intermetallic CsMg$_{4}$Bi$_{3}$ in P4/mmm, no. 123 by DFT-r2SCAN => unit-cell parameter a 4.819 Å, unit-cell edge length c 11.69 Å, D$_{calc}$ 5.244 g cm⁻³, mean nearest-neighbor separation 3.073 Å
α-Ti in P63/mmc by DFT-PBEsol => unit-cell parameter a 2.902 Å, unit-cell edge length c 4.586 Å, D$_{calc}$ 4.752 g cm⁻³, mean nearest-neighbor separation 2.840 Å, shortest Ti–neighbor distance in the first coordination shell 2.840 Å, d$_{max}$ from Ti to its first coordination shell 2.902 Å; vs expt.: a = 2.95, c = 4.681 Å (α (hcp), XRD), density 4.51 g/cm³ (α, hexagonal close-packed, 298 K)
lithium silver chloride (Li$_{4}$AgCl$_{5}$) in R3m, no. 160, uniaxial strain ε = -2% along [1-100] by DFT-r2SCAN => unit-cell parameter a 3.855 Å, unit-cell edge length c 49.22 Å, D$_{calc}$ 2.423 g cm⁻³, mean nearest-neighbor separation 2.373 Å, shortest Cl–neighbor distance in the first coordination shell 2.352 Å, d$_{max}$ from Cl to its first coordination shell 2.607 Å
magnesium mercury zinc telluride (MgHgZn$_{2}$Te$_{4}$) in P3m1, no. 156 by DFT-HSE06 => unit-cell parameter a 4.464 Å, unit-cell edge length c 14.72 Å, D$_{calc}$ 5.661 g cm⁻³, mean nearest-neighbor separation 2.707 Å, shortest Te–neighbor distance in the first coordination shell 2.666 Å, d$_{max}$ from Te to its first coordination shell 2.819 Å
Pt$_{4}$S$_{2}$Se$_{5}$Te in P3m1, no. 156, +0.5% equibiaxial strain in (0001) by r2SCAN+D3(BJ) => unit-cell parameter a 3.742 Å, unit-cell edge length c 20.58 Å, D$_{calc}$ 9.096 g cm⁻³, mean nearest-neighbor separation 2.503 Å, shortest S–neighbor distance in the first coordination shell 2.447 Å, d$_{max}$ from S to its first coordination shell 2.449 Å
BeCdSe2 in Cm, at 1 GPa by DFT-r2SCAN => unit-cell parameter a 12.99 Å, unit-cell parameter b 3.890 Å, unit-cell edge length c 7.031 Å, D$_{calc}$ 5.280 g cm⁻³, mean nearest-neighbor separation 2.331 Å
anatase (titania) by DFT-r2SCAN => unit-cell parameter a 3.778 Å, unit-cell edge length c 9.584 Å, D$_{calc}$ 3.878 g cm⁻³, mean nearest-neighbor separation 1.933 Å; vs expt.: a = 3.776, c = 9.486 Å (anatase), density 3.894 g/cm³ (anatase, 298 K)
MgZr2Rh in P4mm, +0.5% uniaxial strain along [110] by DFT-r2SCAN => unit-cell parameter a 3.259 Å, unit-cell edge length c 7.422 Å, D$_{calc}$ 6.524 g cm⁻³, mean nearest-neighbor separation 2.847 Å, shortest Zr–neighbor distance in the first coordination shell 2.744 Å, d$_{max}$ from Zr to its first coordination shell 3.821 Å